Calculations on an O atom (neighbours Ga at 1.83 Å (which has 4 O), Zn at 2.07 Å (4 O), Zn at 2.07 Å (3 O), In at 2.14 Å (6 O); 3.06 Å from the defect) at an O vacancy (charge +2; the missing O was bonded to 1 In, 1 Ga and 1 Zn; nearest metals Zn at 2.1 Å, In at 2.5 Å, Ga at 3.0 Å, Ga at 3.1 Å and Ga at 3.5 Å) in amorphous InGaZnO4 (cooled at 270 K/ps) (1 eV broadening, energy scale calibrated to ZnO's measured peak) with r2SCAN with a full core hole (remark: such values missed their lab check; a learned potential made the glass) yield a photon energy at which the O K-edge absorption cross section first reaches 0.25 Mb of 532.39 eV, a center of gravity of the O K-edge absorption from 528 to 548 eV of 538.68 eV, an O K-edge NEXAFS peak position (1st of 3) of 534.8 eV, a position of the 2nd of 3 oxygen K-edge absorption peaks of 538.2 eV and an O K-edge XANES peak position (peak 3 of 3) of 541.0 eV.